Computed values

## ZrPb2O (Cmmm), on the lattice of ZrSn2O
GGA-PBEsol results
density of electronic states g(E) within roughly 0.2 eV on either side of the Fermi level: 0.385 states/eV per atom

## trigonal Zn6S5Se (P3m1)
GGA-PBE results
cell length a: 3.880 Å
unit-cell edge length c: 19.05 Å
crystallographic density D_x: 4.222 g/cm3
mean NN distance: 2.364 Å

## tetragonal La3In4Ge (I4/mcm), -0.75% biaxial strain in the (110) plane
PBE+D3(BJ) results
computed energy gap: 0.00 eV

## orthorhombic HfWTi2O8 (Pmmm), +0.8% biaxial strain in the (001) plane
PET-OMat-S (machine-learned potential) results
atomic volume: 11.8 A^3/atom